DFT results

Ta2O5 (space group Pmmn), (100) surface, 9.7 Å film by DFT (r2SCAN) => ionization potential (IP) 6.4 eV